DFT results

compound, functional, remark, piezoelectric matrix element d14 (strain-charge form) [pC/N]
half-Heusler LiCdAs, DFT (r2SCAN), signs depend on the cell's orientation, 0.2